| formula | symmetry | method | E − EZB [meV atom⁻¹] |
|---|---|---|---|
| WZ AlAs | - | DFT (r2SCAN) | 6.61 |
| SiGe | Pmma | LAK | -13.99 |
| AlSb | P4₂/mnm, #136 | TM | 78.16 |
| rock-salt ZnO | Fm3̄m, #225 | PET-OMAD-S (machine-learned potential) | 105.7 |
| ZnSe | P4₂/mnm, #136 | Stillinger-Weber (force field) | 151.9 |
| wurtzite BeSe | P63mc | GFN1-xTB (tight binding) | 9.87 |
| 2H-AlP | - | PET-OMat-S (machine-learned potential) | 2.91 |
| ZnTe | P6422 | PET-OMAD-S (machine-learned potential) | 125.4 |